hydrolysis of the Si–O bond in the SiGe cluster model SiH2(GeH3)-OH by H2O in aqueous solution, in neat water with 3 additional explicit waters, associative route by ωB97M-V/SMD//B3LYP-D4 (remark: this method missed its lab check) → electronic energy of the pre-reaction complex with respect to the separated reactants -30.7 kJ mol⁻¹, electronic energy of the first transition state (Si–O bond formation with 2 hydrogen transfers) with respect to the isolated reactants 45.0 kJ mol⁻¹, electronic energy of the intermediate (IM, adduct) relative to the separated-reactant asymptote 39.6 kJ mol⁻¹, ΔE_el(TS2, Si–O cleavage + 2 H transfers) vs. separated reactants 45.2 kJ mol⁻¹, electronic energy of the post-reaction complex with respect to the separated reactants -30.5 kJ mol⁻¹
Ge in Fd-3m, interstitial F at the perfect screw dislocation, Burgers vector 1/2⟨110⟩, line along ⟨110⟩, core structure: glide set, reconstructed with a double period, one defect per 16.1 Å of line by r²SCAN (remark: this method missed its lab check in Si; the clean dislocation would itself be charged) → E_bind to the dislocation, positive when bound, E_F at 48% of E_g from the valence band maximum, q_core = +1 and q_bulk = -1 0.78 eV